DFT results

[r2SCAN+rVV10] tetragonal Ti5Si4(001) on top of tetragonal BaHI(001) (remark: this method failed a lab check: work of separation): work of separation = 0.66 J/m²
[r2SCAN+rVV10] Ccce AuSn4(110) on Fm-3m PtSn2(110): work of separation = 1.13 J/m², shortest distance across = 2.66 Å, contact potential = -0.34 eV
[r2SCAN+rVV10] tetragonal AlGaAs2(112) [zincblende (110)] on top of orthorhombic AlInN2(100) [wurtzite (11-20)]: work of separation = 1.53 J/m², shortest distance across = 1.87 Å, interface dipole = 0.74 eV
[r2SCAN+rVV10] Im-3m Nb(110) on P4/nmm SrTiN2(001) (remark: this method failed a lab check: work of separation): work of separation = 1.66 J/m²
[r2SCAN+rVV10] cubic HfO2(111) on top of monoclinic LuNbO4(22-1): work of separation = 3.00 J/m², shortest distance across = 2.16 Å, interface dipole = -0.21 eV
[r2SCAN+rVV10] Fm-3m PbS(110) on P31c Ge3N4(10-10): work of separation = 1.63 J/m², shortest distance across = 2.18 Å, interface dipole = -1.29 eV
[r2SCAN+rVV10] Ca(111) on YVO4(100) (zircon type) (remark: this method failed its lab check): work of separation = 1.75 J/m², work of adhesion (at most twice the metal's surface energy) = 1.12 J/m², contact angle = 0 degrees
[r2SCAN+rVV10] Fm-3m Rh(100) on Pm-3m PbTiO3(100) (remark: this method failed a lab check: work of separation): work of separation = 2.68 J/m²
[r2SCAN+rVV10] P63/mcm Zr5Ge3(0001) on C2/m As2Te3(001) (remark: this method failed a lab check: work of separation): work of separation = 2.98 J/m²
[r2SCAN+rVV10] zircon-type GdVO4(110) on top of hexagonal GaN(10-10): work of separation = 1.22 J/m², shortest distance across = 1.89 Å, interface dipole = -0.43 eV
[r2SCAN+rVV10] Heusler Co2MnGe(110) on top of perovskite YScO3(001) (remark: this method failed a lab check: work of separation): work of separation = 1.80 J/m²
[r2SCAN+rVV10] hexagonal Hf(0001) on top of orthorhombic Te2SO7(110) (remark: this method failed a lab check: work of separation): work of separation = 3.74 J/m²
[r2SCAN+rVV10] trigonal Ni2In3(10-10) on top of grossite CaAl4O7(100) (remark: this method failed a lab check: work of separation): work of separation = 0.94 J/m²
[r2SCAN+rVV10] Mo(110) on BaO-ended BaZrO3(001) (cubic perovskite type) (remark: the interface didn't stay intact; this method failed a lab check: a work of adhesion's change between two substrates): work of separation = 0.89 J/m², work of adhesion (at most twice the metal's surface energy) = 0.89 J/m², contact angle = 137 degrees
[r2SCAN+rVV10] cubic ZrRh3(110) on top of cubic LaAlO3(110) (remark: this method failed a lab check: work of separation): work of separation = 2.16 J/m²
[r2SCAN+rVV10] rhombohedral SrCN2(01-12) on top of hexagonal LiO(11-20): work of separation = 1.39 J/m², shortest distance across = 1.90 Å, interface dipole = 0.34 eV